Formula & Case & Theory & d(Al–Cl) for the bond formed by the reaction [Å] & Mayer bond order for the aluminum–chlorine bond established in the course of the reaction \\
\hline
reactant-side complex (gas-phase ligand exchange, VCl$_4$ + Al(C$_2$H$_5$)$_3$ → V(C$_2$H$_5$)Cl$_3$ + Al(C$_2$H$_5$)$_2$Cl) & S = 1/2 & ωB97X-D3(BJ) & 2.65 & 0.22 \\
the reactant complex of the gas-phase ligand exchange GeCl3CH3 + Al(CH3)3 → GeCl2(CH3)2 + Al(CH3)2Cl & singlet & ωB97X-D3(BJ) & 2.63 & 0.26 \\